Relaxed structures from a DFT study of gaseous S(NEtMe)2; name: bis(ethylmethylamido)sulfur

They can include metastable forms and fragments. An ion may have rearranged or come apart. Learned potentials proposed many of the starting structures.

The neutral form of S(NEtMe)2 (6 C, 16 H, 2 N and 1 S atoms, singlet), relaxed in ωB97X-D3(BJ):
25
pbc="F F F"
S 1.429 0.632 0.233
C -0.807 -1.42 2.742
C -0.637 -0.611 1.459
N 0.703 -0.723 0.886
C 1.045 -2.03 0.347
H -0.711 -2.502 2.566
H -0.051 -1.124 3.486
H -1.806 -1.244 3.172
H -0.81 0.453 1.67
H -1.401 -0.924 0.718
H 0.35 -2.349 -0.454
H 1.023 -2.796 1.139
H 2.062 -1.995 -0.065
C -0.784 2.764 -0.508
C -0.569 1.524 -1.364
N 0.787 0.98 -1.275
C 1.117 0.071 -2.362
H -0.667 2.545 0.562
H -1.797 3.163 -0.671
H -0.053 3.544 -0.772
H -0.735 1.786 -2.423
H -1.322 0.749 -1.117
H 0.448 -0.811 -2.4
H 1.035 0.598 -3.328
H 2.151 -0.28 -2.241

The cation of S(NEtMe)2 (6 C, 16 H, 2 N and 1 S atoms, charge +1, doublet), relaxed in ωB97X-D3(BJ):
25
pbc="F F F"
S 1.459 0.131 -0.595
C -1.112 -0.952 1.854
C -0.456 -1.486 0.582
N 0.935 -1.048 0.442
C 1.964 -1.625 1.302
H -0.603 -1.311 2.76
H -1.122 0.148 1.867
H -2.152 -1.306 1.894
H -0.999 -1.156 -0.312
H -0.439 -2.587 0.577
H 1.98 -2.717 1.163
H 1.748 -1.391 2.355
H 2.947 -1.211 1.036
C -0.108 2.596 0.151
C -0.725 1.689 -0.899
N 0.211 0.675 -1.434
C -0.173 0.013 -2.689
H 0.178 2.051 1.064
H -0.844 3.359 0.442
H 0.781 3.114 -0.239
H -1.044 2.284 -1.769
H -1.624 1.182 -0.507
H -1.1 -0.571 -2.564
H -0.335 0.778 -3.462
H 0.632 -0.657 -3.018

The anion of S(NEtMe)2 (6 C, 16 H, 2 N and 1 S atoms, charge -1, doublet), relaxed in ωB97X-D3(BJ):
25
pbc="F F F"
S 1.227 1.672 0.394
C -1.721 -1.087 3.056
C -0.721 -1.017 1.907
N 0.274 -2.051 1.995
C 1.213 -1.956 0.912
H -2.251 -2.054 3.065
H -1.204 -0.978 4.024
H -2.469 -0.28 2.974
H -0.209 -0.029 1.867
H -1.236 -1.077 0.926
H 1.7 -0.956 0.909
H 0.702 -2.016 -0.071
H 1.97 -2.754 0.984
C 1.227 1.651 -2.886
C 0.847 0.466 -1.989
N 0.194 0.785 -0.73
C -1.097 1.414 -0.903
H 0.336 2.182 -3.262
H 1.809 1.308 -3.76
H 1.833 2.363 -2.306
H 1.762 -0.098 -1.74
H 0.183 -0.223 -2.554
H -1.043 2.457 -1.287
H -1.721 0.816 -1.598
H -1.607 1.461 0.073
